RbMgSbI6 (P312, #149) by PBEsol (remark: doubtful: two programs disagree under PBEsol) => effective mass of electrons 1.20 m_e
rock-salt cesium fluoride (Fm-3m, #225), +0.8% uniaxial strain along [001] by LDA => effective mass of electrons 0.40 m_e
NaYSeTe (R3m, #160) by mBEEF => effective mass of electrons 0.54 m_e
Ga3In2P4Sb (Cm, #8) by HSE06 => effective mass of electrons 0.09 m_e
HfAuIn (F-43m, #216) by PBEsol => effective mass of electrons 0.30 m_e
K2NaPO4 (I-4) by r²SCAN => effective mass of electrons 0.50 m_e
In3GaS4 (Cmcm, #63) by PBEsol => effective mass of electrons 0.39 m_e
In2SeS (R3m, #160) by r²SCAN+D3(BJ) => effective mass of electrons 0.15 m_e
Te5Se3O16 (Pm, #6) by SCAN+rVV10 => effective mass of electrons 0.97 m_e
Ga2Al2P3Sb (P3m1, #156) by HSE06 => effective mass of electrons 0.17 m_e
Rb4HgP2 (R-3m, #166) by HISS => effective mass of electrons 0.30 m_e
Ba2HFCl2 (P-4m2, #115) by vdW-DF2 => effective mass of electrons 0.60 m_e
CoAsS4 (C2/m) by r²SCAN => effective mass of electrons 2.13 m_e
AsPS3 (Pc) by r²SCAN+D3(BJ)-ATM => effective mass of electrons 1.32 m_e
SrMgO2 (P4/nmm) by vdW-DF3-opt2 => effective mass of electrons 0.56 m_e
Y2In2Se3S3 (P1, #1) by r²SCAN => effective mass of electrons 0.38 m_e
Ag2Zn2In2Se5S (P1, #1) by r²SCAN => effective mass of electrons 0.09 m_e
mercury(II) metavanadate (HgV2O6) (C2/m, #12) by r²SCAN (remark: doubtful) => effective mass of electrons 4.79 m_e
BaGeF4 (Amm2) by LDA+SOC => effective mass of electrons 0.63 m_e
MgSc2Te4 (R-3m) by r²SCAN+D3(BJ) => effective mass of electrons 0.59 m_e
SrSnSeO6 (P312) by PBEsol+D3(BJ) => effective mass of electrons 0.51 m_e
Ti4Pt4Pb3Si (Amm2) by r²SCAN (remark: doubtful) => effective mass of electrons 1.26 m_e
Ca2CdTeO6 (R3, #146) by r²SCAN => effective mass of electrons 0.43 m_e
Rb2AuF (Cmcm) by r²SCAN+SOC => effective mass of electrons 0.63 m_e